Calculated properties

Compound	Symmetry	System	Method	Shortest Zr-B distance (among the unstrained crystal's neighbours, at the highest stress) [Å]	Longest Zr-B distance (among the unstrained crystal's neighbours, at the highest stress) [Å]	Shortest B-B distance (among the unstrained crystal's neighbours, at the highest stress) [Å]	Longest B-B distance (among the unstrained crystal's neighbours, at the highest stress) [Å]
ZrB$_2$	P6/mmm, #191	AlB$_2$ structure, under uniaxial tensile stress along [0001]	DFT-r2SCAN	2.91	2.91	1.77	1.77